Fe2PtNi (Pmmm) was studied in LDA, where its theoretical bandgap equals 0.00 eV.
Within PBE, NbNiGe2Si2 (C2, #5) (under 10 GPa pressure) is found to have a theoretical bandgap of 0.00 eV.
Ga2Al2P3As (Amm2, #38) (+3.6% shear deformation between [001] and [010]) was studied in HSE06@PBE, where its theoretical bandgap equals 1.89 eV.
Ca3Zr2SnO9 (P4/mmm) (at 3 GPa) was studied in HSE06@PBE, where its theoretical bandgap equals 4.80 eV.
Within GW (G₀W₀@PBE), sodium hexachlorotitanate (Na2TiCl6) (Fm-3m, #225) is found to have a theoretical bandgap of 4.48 eV.
KYSn2O6 (Fm-3m, #225) was studied in HSE06@PBE, where its theoretical bandgap equals 3.48 eV.
Within HSE06@PBE, SnCN2H5Br3 (Amm2, #38) (lattice fixed to that of SnCN2H5I3) is found to have a theoretical bandgap of 2.45 eV.
Mg3Zn5O8 (P3m1) (P3m1 order with 12% unlike pairs) was studied in HSE03, where its theoretical bandgap equals 2.61 eV.